DFT results

compound	space group	case	method	density of states within about 0.4 eV of the Fermi level [states/eV per atom]
SrCaIr2Si2	P4mm	Co substituting for Ir, 1 in 8	r2SCAN-L	0.474
PbRh16Ge11Si4	Cm	-	r2SCAN meta-GGA	0.415